First-principles data

With r²SCAN+SOC, we obtain for CsNa$_{2}$SbSeS$_{3}$ in Cm an E$_{form}$ of -1.01 eV atom⁻¹.

With PBEsol, we obtain for Zr$_{4}$AlN$_{3}$ in Pm-3m an E$_{form}$ of -0.97 eV atom⁻¹.

With BLYP, we obtain for CoGe$_{2}$ in I4/mcm (remark: doubtful: it includes the strain energy of another functional's geometry) an E$_{form}$ of 0.20 eV atom⁻¹.

Calculations on W2NiPt in Pmmm with r²SCAN+rVV10 yield an E$_{form}$ of -0.04 eV atom⁻¹.

With SCAN+rVV10, we obtain for Y$_{2}$SbO$_{2}$ in I4/mmm an E$_{form}$ of -3.06 eV atom⁻¹.

Calculations on In$_{2}$SeS in Cm with HSE06+D3(BJ) (remark: doubtful: it includes the strain energy of another functional's geometry) yield an E$_{form}$ of -0.64 eV atom⁻¹.

Calculations on BeCd$_{4}$Se$_{5}$ in I-4 with PET-OMat-S+D3(BJ) (machine-learned potential) yield an E$_{form}$ of -0.58 eV atom⁻¹.

With r2SCAN, we obtain for Au$_{2}$Sn in I4/mmm an E$_{form}$ of -0.04 eV atom⁻¹.

With PBEsol+D3, we obtain for SrMg$_{2}$As$_{2}$ in I4/mmm (remark: doubtful: it includes the strain energy of another functional's geometry) an E$_{form}$ of -0.87 eV atom⁻¹.

With SCAN, we obtain for CaSrGaSi in Amm2 (remark: doubtful: it includes the strain energy of another functional's geometry) an E$_{form}$ of -0.52 eV atom⁻¹.

Calculations on Sr$_{3}$N$_{2}$ in C2/m with BLYP (remark: doubtful: it includes the strain energy of another functional's geometry) yield an E$_{form}$ of -0.83 eV atom⁻¹. Measurements on Sr3N2 (phase not stated) find a formation enthalpy of -382 kJ/mol (298 K).

With PBEsol, we obtain for WSnO$_{4}$ in Cmmm an E$_{form}$ of -1.70 eV atom⁻¹. Measurements on WSnO4 (phase not stated) find a formation enthalpy of -1163 kJ/mol, or -2.009 eV/atom (298 K).

With r2SCAN, we obtain for Mg$_{6}$SiAl in P4/mmm an E$_{form}$ of 0.02 eV atom⁻¹.

With PET-MAD-S 1.6 (machine-learned potential), we obtain for Rb$_{2}$AgAsF$_{6}$ in Fm-3m an E$_{form}$ of -2.32 eV atom⁻¹.

With PET-OMat-S (machine-learned potential), we obtain for Dy$_{4}$Ni$_{4}$BiSb$_{3}$ in P-43m an E$_{form}$ of -0.84 eV atom⁻¹.

Calculations on W$_{4}$V$_{2}$CN$_{5}$ in P3m1 with mBEEF (remark: doubtful: it includes the strain energy of another functional's geometry) yield an E$_{form}$ of -0.29 eV atom⁻¹.